DFT results

- Sr4As2O (I4/mmm): r2SCAN+rVV10 (remark: without LO-TO splitting) ω_max(Γ) 367 1/cm